Calculated properties

When PtF6 adsorbed on the Pt(111) surface is calculated with rev-vdW-DF2, the ΔE_ZPE upon adsorption is 0.02 eV, the sum of net atomic Bader charges over the adsorbate is -1.15 e, the adsorption-induced work function shift Δφ for a surface area of 1.29 nm² per adsorbate is 1.81 eV and the highest-frequency harmonic mode of the adsorbate is 622 cm^-1.
When HCl on aluminum-terminated D0₂₃-structured ZrAl3(110) is calculated with rev-vdW-DF2, the ΔE_ZPE upon adsorption is 0.01 eV, the sum of net atomic Bader charges over the adsorbate is -0.11 e, the adsorption-induced work function shift Δφ for a surface area of 1.47 nm² per adsorbate is 0.26 eV and the highest-frequency harmonic mode of the adsorbate is 2448 cm^-1.